Computed values

BaHI [P4/nmm] by DFT (PBEsol) → density ρ 5.36 g/cm³; vs measured: density 4.8 g/cm³ (PbClF type, 298 K)
La2CF [P-3m1] by DFT (PBEsol) → intrinsic resistivity at 300 K 145.3 micro-ohm cm
CaHgCl4 [Pc] by r²SCAN+rVV10 → magnetization M 0.00 μB per atom
In4SrP [Cmcm] by DFT (r2SCAN) → width of the hyperbolic energy window 0.38 eV, chroma C* 1, L* 88, CIELAB a* -1, b* (yellowness/blueness) 1, minimum plasma energy over polarizations 1.63 eV
SnAcKS4 [P21] by DFT (r2SCAN) → calculated direct band gap 2.90 eV
PbIn2S4 [Fd-3m] by hybrid DFT (HSE06) → calculated direct band gap 2.41 eV
Ge2Te3I4 [R-3m] by hybrid DFT (HSE06) → calculated band gap 1.11 eV
BaNaH3 [R-3c] by DFT (r2SCAN) (remark: without LO-TO splitting) → highest optical phonon frequency at Γ 1148 cm^-1
PtPdLi2H2 [Cmmm] by DFT (r2SCAN) → ΔH_f -0.46 eV/atom
PtKCs [P63/mmc] by r²SCAN+rVV10 → density ρ 6.30 g/cm³, cohesive energy 2.64 eV/atom
ThCl4 [I41/amd] by time-dependent LDA → main EELS peak energy (TDDFT) 25.3 eV
PaAs [Fm-3m] by phonons alone in PBEsol, at 300 K → electron mean free path at 300 K 25.6 nm
ErPO4 [I41/amd] by DFT (r2SCAN) (remark: 4f levels left out) → calculated band gap 6.95 eV
ZnNdPO [R-3m], temperature: 600, doping: 20 by r²SCAN's bands with HSE06's correction to the gap (with spin-orbit coupling) (remark: 4f levels left out) → calculated band gap with SOC (negative for band overlap) 1.84 eV
BaRhIrP2 [P3121] by DFT (r2SCAN) → density ρ 8.35 g/cm³, ΔE vs. competing phases 39 meV per atom, cohesive energy 5.29 eV/atom
FeSi4P4 [P1] by DFT (r2SCAN) → high-frequency relative permittivity 14.66, lowest optical phonon frequency 211 cm^-1, ω_max(Γ) with LO–TO splitting 531 cm^-1, highest principal index of refraction 3.93, average transverse effective charge of iron -5.56 e